Calculated properties

amorphous-phase InGaZnO4, In atom (neighbours O at 2.05, 2.12, 2.23 and 2.29 Å; nearest metal Zn at 3.17 Å; 3.93 Å from the defect) at an O vacancy holding one H (charge 0; as H on metal; the missing O was bonded to 3 In; nearest metals In at 2.0 Å, In at 2.2 Å, In at 2.3 Å, Zn at 3.1 Å and In at 3.1 Å) by LAK on r2SCAN geometries (remark: not checked against measurements; a learned potential made the glass; the structure isn't a minimum in HSE06; it may ionize in a larger cell; the isotropic part lacks core polarization; this form is never the stable one in HSE06) → a_iso(¹¹⁵In) 695 MHz, principal value of A(¹¹⁵In) with the smallest magnitude 666 MHz, principal hyperfine parameter Aii of ¹¹⁵In (second largest in magnitude) 671 MHz, largest-magnitude principal value of the ¹¹⁵In hyperfine tensor 750 MHz
gas-phase ligand-exchange reaction InCl3 + Ga(CH3)3 → In(CH3)Cl2 + Ga(CH3)2Cl by PBE0-D3(BJ)//ωB97X-D3(BJ) (remark: not checked against measurements) → enthalpy change of the reaction at 298 K -51.5 kJ/mol
amorphous Ga-Zn oxide (Ga:Zn = 1:5), Zn atom (bonded to 5 O; 2.60 Å from the defect) at interstitial H (charge -1; as a hydroxyl; nearest metals Ga at 2.4 Å, Zn at 2.6 Å, Zn at 2.7 Å, Zn at 2.8 Å and Zn at 2.8 Å) by r2SCAN (remark: not checked against measurements; a learned potential made the glass; metals trap two of the electrons, and in HSE06 such forms are almost never as stable as charge +1; includes a lasting rearrangement of the glass; without the cell's charged background, about 0.2 eV higher per unit of positive charge; with the core hole its sign may differ) → Zn 1s binding energy shift without final-state effects, relative to the Zn average in the defect-free film 0.02 eV, initial-state chemical shift of the Zn 1s XPS binding energy from the same atom's defect-free value -0.15 eV
IrSi (space group Pnma, #62), Y atom occupying a Si lattice site, rich limits from the elemental reference phases or the onset of spontaneous vacancy formation, neglecting secondary compound phases by r2SCAN (remark: not checked against measurements) → solution energy of Y under Ir-rich conditions, relative to bulk Y 0.24 eV, solution energy of Y under Si-rich conditions, relative to bulk Y 1.71 eV
rhombohedral Sb2Te3 (space group R-3m), Nb on Sb's site, in the growth that favours it most, with chemical potentials relative to the elements of -1.31 eV for Nb and -0.07 eV for Sb by r2SCAN+rVV10 with HSE06 band edges (remark: an unsure finite-size correction; not checked against measurements) → defect formation energy ΔHD,q (q = +2, EF = EV) 0.73 eV, defect formation energy ΔHD,q (q = +1, EF = EV) 0.84 eV, defect formation energy ΔHD,q (q = 0, EF = EV) 1.01 eV, defect formation energy E^f for a mid-gap Fermi level 1.01 eV
amorphous indium gallium oxide with an atomic In:Ga ratio of 1:5, O atom (bonded to 1 In and 2 Ga at 1.81 to 2.05 Å), non-defective cell, melt-quench realization 4 by r2SCAN with semicore states (remark: such values missed their lab check; a learned potential made the glass) → ¹⁷O NMR quadrupolar coupling parameter C_Q 6.07 MHz
lone Fe ad-atom directly on ZrN(100), with no layer in between by rev-vdW-DF2 (remark: the same calculation in r2SCAN+rVV10 missed its lab check on barriers; the program warned about an electronic state) → hopping barrier along the easiest diffusion direction 0.873 eV
wurtzite BeO, Fe atom occupying a Be lattice site by HSE06 → minimum Fe–O interatomic distance in charge state -1 1.96 Å, Δr(Fe) from the lattice site, q = -1 0.02 Å, minimum Fe–O interatomic distance in charge state -2 1.95 Å, Δr(Fe) from the lattice site, q = -2 0.21 Å, minimum Fe–O interatomic distance in charge state -3 1.89 Å, Δr(Fe) from the lattice site, q = -3 0.32 Å
4H-SiC (space group P63mc), Ga on Si's site next to a vacancy of C, 4H polytype, charge -1, on the C site with 4 Si at 1.89 Å and the Si site with 4 C at 1.89 to 1.90 Å, atom: C with 3 Si at 1.85 to 1.89 Å and 1 Ga at 2.08 Å, 2.1 Å from the defect by r2SCAN (remark: the vacancy's electrons may be shared out unevenly) → ground-state Bader charge of C -2.51 e, C Bader charge variation ΔQ with respect to the perfect lattice 0.26 e
adsorbed 6-atom Rh cluster on hydroxylated monoclinic-phase HfO2(-111) carrying 2.3 terminal and 2.3 bridging OH per nm², putative global minimum, unreacted with the surface by r2SCAN+rVV10 (remark: this method missed its lab check) → E_form per atom (vs. bulk metal) 2.06 eV, per-atom atomization energy of the supported cluster, to free atoms and the bare surface 3.73 eV
lone P ad-atom directly on InAs(110), with no layer in between by r2SCAN+rVV10 (remark: this method missed its lab check on barriers; a lower route may have been missed; the adatom is metastable, as it's lower once it enters or rearranges the surface; it may sink or react before it hops) → adatom migration barrier for hopping in the second most favorable direction 1.191 eV
amorphous-phase In2O3, In atom (with a share of the trapped electrons; neighbours O at 2.07, 2.07, 2.23 and 2.47 Å; nearest metal In at 2.84 Å; 1.63 Å from the defect) at an O vacancy with one H 2.1 Å away (charge -1; as H on metal; the missing O was bonded to 3 In; the metals nearest to the vacant site are In at 1.6 Å, In at 1.8 Å, In at 2.1 Å, In at 3.6 Å and In at 3.8 Å) by r2SCAN ΔSCF (remark: not checked against measurements; a learned potential made the glass; it may ionize in a larger cell; metals trap two of the electrons, and in HSE06 such forms are almost never as stable as charge +1; without the cell's charged background, about 0.2 eV higher per unit of positive charge) → In 3d core-level shift (CLS) from the mean In binding energy in the pristine film -0.44 eV
cubic Sc2O3 (space group Ia-3), Mg on Sc's site next to a vacancy of O, charge -1, on the Sc site with 6 O at 2.12 Å, atom: Mg with 5 O at 2.08 to 2.13 Å, part of the defect by r2SCAN (remark: leaves out electrons in basins with no nucleus) → ground-state Bader charge of Mg 1.66 e
BN, B primary knock-on atom (PKA), h-BN structure, bonded to 3 N, 192-atom cell, 0 K, r2SCAN+rVV10 lattice parameters, PKA direction [-0.46 -0.54 1 -0.4] in four-index notation, 46° off-bond, 1.0 Å impact parameter on the N atom 1.0 Å ahead, individual trajectory, recoil energy 24.8 eV by r2SCAN molecular dynamics → elapsed time t at peak PE 27.4 fs, PKA displacement at the potential energy maximum 3.19 Å, B–B distance of closest approach in the simulation cell 1.43 Å, shortest B-N interatomic distance in the supercell during the trajectory 1.14 Å, N–N distance of closest approach in the simulation cell 2.23 Å
amorphous indium zinc oxide with an atomic In:Zn ratio of 1:2, O atom (bonded to 1 In and 3 Zn at 1.96 to 2.17 Å), non-defective cell, melt-quench realization 6 by LAK on r2SCAN geometries (remark: such values missed their lab check; a learned potential made the glass) → ¹⁷O NMR quadrupolar coupling parameter C_Q -1.15 MHz
SiH2I2 adsorbed on Sc/Si-terminated ScSi(010) (axes c < a < b) by r2SCAN+rVV10//rev-vdW-DF2 (remark: the same calculation in rev-vdW-DF2 missed its lab check on binding energies; an adsorbate has partly split; some starts fell apart, so it may be short-lived) → adsorption Gibbs free energy ΔG_ads(T, p) at T = 200 °C and p = 10 Pa, harmonic approximation -2.06 eV, adsorption Gibbs free energy ΔG_ads(T, p) at T = 300 °C and p = 10 Pa, harmonic approximation -1.80 eV, adsorption Gibbs free energy ΔG_ads(T, p) at T = 400 °C and p = 10 Pa, harmonic approximation -1.55 eV
CaTiO3 (perovskite, 8 f.u.) with In-for-Ti substitution (×1) and interstitial H (×1), zero-stress geometry in P1, lowest-energy atomic arrangement found, axes chosen so that apc ≤ bpc ≤ cpc by LDA (remark: the same calculation in PBEsol on the r2SCAN+rVV10 structure missed its lab check) → high-frequency dielectric constant along a 5.73, ε∞ along b 5.60, electronic (ion-clamped) permittivity along c 5.66
amorphous indium zinc oxide with an atomic In:Zn ratio of 5:1, Zn atom (bonded to 5 O at 1.99 to 2.15 Å), non-defective cell, melt-quench realization 3 by r2SCAN with semicore states (remark: such values missed their lab check; a learned potential made the glass) → ⁶⁷Zn C_Q -11.1 MHz
NiSi2 (space group Fm-3m), Na on Si's site by r2SCAN → net Bader charge of sodium 0.75 e, Na magnetic moment 0 μB, defect relaxation volume 3.1 Å3, minimum Na-Ni distance 2.49 Å, minimum Na-Si distance 2.70 Å
Pt, substitutional P by PBEsol (remark: this method missed its lab check) → change in defect formation energy at -1.5% volumetric strain under hydrostatic deformation -2 meV, change in defect formation energy at +1.5% volumetric strain under hydrostatic deformation -11 meV, ΔEf at -2% biaxial strain in the (111) plane, lowest-energy defect orientation -92 meV, ΔEf at +2% biaxial strain in the (111) plane, lowest-energy defect orientation -98 meV, strain-induced shift in formation energy for the lowest-energy defect orientation, uniaxial stress along [100], -1% strain -19 meV, strain-induced shift in formation energy for the lowest-energy defect orientation, uniaxial stress along [100], +1% strain -39 meV
(2×2)-O/Ru(0001), 0.25 ML in hcp hollow sites, band of the symmetric Ru-C stretch of CH2 bonded to C and two Ru (mixed with the skeletal bend at CH2 bonded to C and two Ru; one mode per cell) at the reacting site after the step ZnEt2 → ZnEt* + Et*, computational cell 1.0 nm² in area by PBEsol (remark: such values missed their lab check in r2SCAN+rVV10; the product may have lower forms) → harmonic vibrational wavenumber ν̃ 413 cm⁻¹
Hf (space group P63/mmc), Mg migration by the vacancy mechanism, on Hf's site, paired with a vacancy of Hf by RPBE on r2SCAN geometries (remark: the same calculation in r2SCAN missed its lab check on differences between solutes) → diffusion activation energy at the equilibrium vacancy concentration 3.16 eV, Ea for diffusion at constant cv 0.91 eV
Si, Ca at an interstitial site, charge 0, spin 1, about C3v symmetry, nucleus: Si with 4 Si at 2.34 to 2.49 Å and 1 Ca at 2.82 Å, 2.82 Å from the atom with the most spin, mean of 3 alike by DD-PBE0 on HSE06 geometries (remark: probably depends on the cell's size) → spin-up minus spin-down electron count in the atom's Voronoi cell 0.049 electrons
γ-InSe (R3m) with Cd on 6.25% of the In sites (1.1×10²¹ cm⁻³), bulk layered crystal, periodic array of neutral dopants, site beside 3 Se and 1 In (in its layer's lower half, along z), at the undoped r2SCAN+rVV10 lattice, site symmetry 3m, no spin-orbit coupling by r2SCAN on r2SCAN+rVV10 geometries (remark: the same calculation in HSE06 missed its lab check; another form is close in energy, and other methods may prefer it) → rigid-band optical effective mass of the undoped host along the c axis at the same hole density 0.333 m₀, Drude optical mass transverse to c for the rigid valence bands of the undoped host with the same number of holes 1.35 m₀
interstitial oxygen near the interface between amorphous Al2O3 and the underlying amorphous In3GaZn2O8, 2.3 Å deep into amorphous Al2O3 (interface 1), Q = +2 bonded to 2 O, Q = -2 bonded to 1 Al + 1 In + 1 Zn by r2SCAN (remark: one site in one model; the defect moves or rebonds away from this site; its depth differs with its charge; the same calculation in HSE06 missed its lab check) → spacing of the (q/q−1) and (q+1/q) charge transition levels, U_eff = ε(q/q−1) − ε(q+1/q), at q = 0 0.66 eV, spacing of the (q/q−1) and (q+1/q) charge transition levels, U_eff = ε(q/q−1) − ε(q+1/q), at q = -1 0.20 eV
amorphous indium gallium oxide with an atomic In:Ga ratio of 1:1, In atom (bonded to 5 O; 2.80 Å from the defect) at interstitial H (charge +1; as a hydroxyl; nearest metals Ga at 2.4 Å, Ga at 2.7 Å, In at 2.8 Å, In at 2.8 Å and In at 2.8 Å) by LAK on r2SCAN geometries (remark: such values missed their lab check, which had only other elements; a learned potential made the glass; the sign means little, as η is near 1) → C_Q(¹¹⁵In) -230 MHz
IrAl(110)/SiO2(0001) coincidence interface (α-quartz, O-terminated), W on Ir site, 1 solute per 1.27 nm², 10:6 surface unit cell match, twist angle 0°, SiO2 strain 1.4% and -0.6% by PBEsol (remark: the same calculation in r2SCAN missed its lab check; an idealized interface, with no sites tried inside the SiO2; the partner has distorted; the conductor would break within itself first; the fracture surfaces are metastable; the bare oxygen-rich face may have a lower form) → ΔW_sep per solute atom (Rice-Wang), solute on the IrAl fracture surface, negative for embrittlement 1.03 eV
HCOOH* dissociation into HCOO* + H* on the Mo(321) surface at an acac coverage of 1.8 nm⁻², 1.67 nm² cell, acac: acetylacetonate by RPBE//rev-vdW-DF2 (remark: the layer has a lower arrangement that the search missed) → energy barrier for the surface reaction from the adsorbed initial state 0.82 eV, reverse activation barrier from the separately adsorbed products 1.61 eV
stibnite Sb2S3 (space group Pnma, #62), Ta atom occupying a Sb lattice site, 4c site, 5-fold coordinated by sulfur, average site–S distance 2.70 Å by HSE06 (remark: a lower state may be missing) → zero-phonon energy for hole capture at a centre of charge +1 1.33 eV, lattice relaxation energy for hole capture by the +1 charge state 0.35 eV, mean phonon energy ħω for hole capture at q = +1 25 meV, S (Huang–Rhys, lower bound) for h⁺ capture at q = +1 13.9, classical hole capture barrier (q = +1) 0.68 eV, vertical emission energy for radiative hole capture by the +1 state 0.98 eV
stepped Ir(211) with one Ir atom at a depth of 0.7 Å replaced by Nb by r2SCAN+rVV10 on rescaled rev-vdW-DF2 geometries (remark: the same calculation in rev-vdW-DF2 missed its lab check on pure metals) → substitutional energy of Nb at the Ir site (μ_Nb and μ_Ir from the pure solids) -2.23 eV, impurity segregation energy, E(this site) − E(same site type 4.6 Å deep) -0.25 eV
polar orthorhombic (Pca21) HfO2 with Y on 12.5% of the cation sites and W on 6.25% of the cation sites, stress-free, one quasi-random Hf26Y4W2O64 cell, uniform polarization reversal with oxygen crossing the cation planes, through Pbcm by PBEsol (remark: not checked against measurements) → transition-state energy for polarization switching, relative to the initial polar state 172.5 meV per formula unit, E_reversed − E_initial (dopants fixed in place) 1.5 meV per formula unit, Ps along c (ΔP/2) 70.6 μC/cm²
gas-phase dissociative ionization e⁻ + Nb(O)H(OiPr)2 → NbH(OiPr)2⁺ + O + 2 e⁻ by r2SCAN-D4//ωB97X-D3(BJ) (remark: not checked against measurements) → thermochemical threshold at 0 K 13.99 eV